Calculated properties

a free-standing (111) film of 5 cation layers cut from polar orthorhombic (Pca21) ZrO2, polar axis c, at +1.5% biaxial strain, with 1 × (OH⁻ added on the positive face and H⁺ added on the negative face) per 47 Å² cell; r2SCAN+rVV10 (remark: not checked against measurements; sensitive to the arrangement of H); vacuum level on the side the polarization points toward minus that on the opposite side 0.52 eV; ionisation energy change ΔIE from the bare film (bulk band-edge reference, two-face average) -0.61 eV